First-principles data

Compound  Space group  System  Method  Remark  Result
wurtzite gallium mononitride  P6₃mc, No. 186  Al substituting for Ga next to a missing Ga atom (Al(Ga)–v(Ga)), charge -1, spin 1, about C1 symmetry, nucleus: Ga with 4 N at 1.92 to 1.96 Å, 1.92 Å from the atom with the most spin, the 2nd highest in isotropic coupling's size of 3 such  DD-PBE0 on HSE06 geometries  the isotropic part lacks core polarization  ⁶⁹Ga isotropic hyperfine coupling -48.8 MHz; axial hyperfine coupling constant b of ⁶⁹Ga (with A∥ = a + 2b) 0.46 MHz
Cu (copper)  Fm3̄m, No. 225  in uniaxial strain normal to (110), lateral lattice held  PBEsol  past the first instability in r2SCAN  true tensile stress σ at ε = 33% 23.3 GPa; true tensile stress σ at ε = 36% 23.5 GPa; true tensile stress σ at ε = 39% 23.6 GPa; true tensile stress σ at ε = 42% 23.6 GPa; true tensile stress σ at ε = 45% 23.6 GPa; true tensile stress σ at ε = 48% 23.6 GPa
amorphous HfO2 with 6.7 OH per nm²  -  reaction O-[C3H7Cl2Si]* + Hf(NMe2)4 → O-Hf(NMe2)3* + [C3H7Cl2Si]NMe2* (Hf(NMe2)4 = tetrakis(dimethylamido)hafnium) at a full inhibitor layer of trichloro(propyl)silane (bound by Si(nPr)Cl3 + H* → SiC3H7Cl2* + HCl; 2.5 per nm²), less one molecule per cell,, 1.19 nm² cell  ωB97M-V//r²SCAN+rVV10  not checked against measurements; one patch of a glass that a learned potential made  reaction energy with the products still adsorbed, referenced to the separated reactants -1.13 eV
β-trisilicon tetranitride  -  Al substituting for Si next to the H interstitial (Al(Si)–Hᵢ), charge 0, atom: N with 2 Si at 1.69 Å and 1 Al at 1.80 Å, 1.8 Å from the defect  HSE06 ΔSCF on r²SCAN geometries  such values missed their lab check  N 1s binding energy shift with respect to the corresponding site in the pristine bulk -0.82 eV; N 1s core-level shift with respect to the site-averaged pristine bulk value -0.72 eV